Compound; Symmetry; Method; Density of states within about 0.2 eV of the Fermi energy [states/eV per atom]
orthorhombic BaAg₂ZnPb; Imm2; rev-vdW-DF2; 0.394